orthorhombic TiGd2O5 by r2SCAN meta-GGA → nearest-neighbour Ti–O distance 1.81 angstrom, nearest-neighbour Gd–O distance 2.25 angstrom
Zn3Au2Y [P6/mmm, #191] by r2SCAN meta-GGA → NN Zn–Zn separation 2.64 angstrom, nearest-neighbour Au–Zn distance 2.69 angstrom, nearest-neighbour Y–Au distance 3.05 angstrom